Simulation summary

the gas-phase ligand exchange Ir(acac)(cod) + Al(CH3)3 → Ir(CH3)(cod) + Al(acac)(CH3)2, acac: acetylacetonate, cod: 1,5-cyclooctadiene by ωB97X-D3(BJ) → entropy of the singlet transition state for step 2 of 2 relative to the separated reactants at 298 K and 1 bar -211.7 J/(mol K), vibrational zero-point term in H(TS) − H(separated reactants) for elementary step 2 of 2 along the singlet route 9.0 kJ/mol